Within SCAN, In₄N₂AsSb [P4̄m2, No. 115] is found to have a density of electronic states g(E) within roughly 0.2 eV on either side of the Fermi level of 0.237 states/eV per atom. BaAgCuBi₂ [P4/nmm, No. 129] was studied in MS0, where its density of electronic states g(E) within roughly 0.2 eV on either side of the Fermi level equals 0.369 states/eV per atom. Pb6SSeTe4 [Cm] was studied in GFN1-xTB (tight binding), where its shear modulus (VRH average) equals 30.51 GPa, its E_Hill equals 80.53 GPa, its ν_H equals 0.320, its speed of sound (longitudinal, polycrystalline) equals 3.557 km s⁻¹, its transverse wave speed c_T in a polycrystalline solid equals 1.831 km s⁻¹ and its Debye temperature from elastic constants equals 200.2 K. Within M06-2X, PbF₄ [I4̄3m, No. 217] is found to have a calculated energy band gap of 6.52 eV. TaMoS₂Se₂ [R3m, No. 160] was studied in r2SCAN+D3(BJ), where its density of electronic states g(E) within roughly 0.2 eV on either side of the Fermi level equals 0.413 states/eV per atom. Within SevenNet-l3i5 (machine-learned potential), Hf₅MoNi₄ [P4/mmm, No. 123] is found to have a single-crystal elastic constant C44 of 31.40 GPa, a ν_H of 0.393, a speed of sound (longitudinal, polycrystalline) of 4.075 km s⁻¹, a transverse wave speed c_T in a polycrystalline solid of 1.709 km s⁻¹ and a Debye temperature from elastic constants of 225.6 K. CrGa [Pm3̄m, No. 221] (uniaxial strain ε = +1.6% along [111]) was studied in MS0, where its density of electronic states g(E) within roughly 0.4 eV on either side of the Fermi level equals 0.434 states/eV per atom and its largest single-site spin moment (m_max) equals 3.458 μB. V₉O₁₇ [P1̄, No. 2] ((001) plane strained biaxially by +0.75%) was studied in DFT-r2SCAN (remark: doubtful: the cells may differ in a second way, such as a distortion that only some of them made, so their differences needn't come from the stated change), where its ⟨d_NN⟩ equals 1.854 Å, its d_min(O–first shell) equals 1.731 Å and its largest O–ligand distance in the first coordination shell equals 2.125 Å. Within DFT-HSE06, MoSn₃S₇Te [P3m1, No. 156] (remark: doubtful: it includes the strain energy of another functional's geometry) is found to have a formation energy of -0.28 eV per atom. Within DFT-HSE06, RbGdSeS [P2/m, No. 10] is found to have a lowest Γ-point phonon frequency excluding acoustic modes (imaginary reported as negative) of 50.14 cm-1. Within DFT-PBEsol, Ca₃GeSe₄ [P4/mmm, No. 123] (at the lattice parameters of Ca₃SnSe₄) is found to have a shear modulus (VRH average) of 31.29 GPa, an E_Hill of 76.02 GPa, a single-crystal elastic constant C11 of 86.93 GPa, a single-crystal elastic constant C12 of 31.82 GPa and a single-crystal elastic constant C13 of 15.44 GPa. CoPd₅ [Cmmm, No. 65] was studied in MEAM (force field), where its lowest Γ-point phonon frequency excluding acoustic modes (imaginary reported as negative) equals 133.6 cm-1.